Calculated properties

Crystal & Space group & Case & Theory & Remark & Result \\
\hline
BaLu2Ag3 & P4/mmm & - & DFT (PBEsol) & without LO-TO splitting & highest phonon wavenumber at q = 0 (without LO–TO splitting) 115 cm^-1 \\
Sc$_{2}$TiNbGe$_{2}$ & P$\bar{4}$m2 & - & r2SCAN meta-GGA & - & ρ$_{0λ}$ along c 27.65 10⁻¹⁶ Ω m² \\
HfSn$_{2}$SiO$_{8}$ & I$\bar{4}$m2 & - & r2SCAN meta-GGA & - & ΔE$_{f}$ -2.4 eV atom⁻¹ \\
ZnHg$_{3}$Se$_{4}$ & I$\bar{4}$2m & - & Stillinger-Weber (force field) & - & Hill-averaged shear modulus G$_{H}$ 20.86 GPa; aggregate Young's modulus Y (VRH) 55.56 GPa; C11 76.47 GPa; C12 44.18 GPa; C13 44.54 GPa; C33 76.46 GPa \\
Rh$_{3}$Sn & P6$_{3}$/mmc & on the lattice of Ni3Sn & SCAN+rVV10 & doubtful & electronic DOS in a window of about ±0.2 eV centered on the Fermi energy 0.637 states/eV per atom \\
AuIn$_{2}$ & Fm$\bar{3}$m & +1.5% uniaxial strain along [110], other dimensions held & CHGNet 0.3.0 (machine-learned potential) & - & strain energy per atom 0.725 meV atom⁻¹; applied uniaxial stress (σ > 0 for tension) 0.640 GPa \\
Cs$_{3}$KAu$_{2}$AsP & Pm & - & HSE06 hybrid DFT & - & calculated min. direct gap 1.467 eV \\
Rb$_{2}$In$_{2}$PbSn & P4mm & +1.8% shear strain between [001] and [110] & HSE06 hybrid DFT & doubtful & electronic DOS in a window of about ±0.2 eV centered on the Fermi energy 0.163 states/eV per atom \\
MgAuAgIn & F$\bar{4}$3m & on the lattice of MgIrAgIn & DFT (PBEsol) & - & electron-phonon coupling parameter 0.330; electron mean free path at 300 K 22.68 nm \\
In$_{3}$Al$_{4}$P$_{4}$Sb$_{3}$ & R3m & - & DFT (PBEsol) & - & lowest optical phonon frequency at Γ (imaginary shown as negative) 22.39 cm^-1 \\
HfAu$_{2}$Zn & P4/mmm & - & DFT (PBEsol) & without LO-TO splitting & highest phonon wavenumber at q = 0 (without LO–TO splitting) 152 cm^-1 \\
MgRuSi$_{2}$O$_{6}$ & C2/m & - & DFT (PBEsol) & - & conduction-band effective mass 2.20 m_0 \\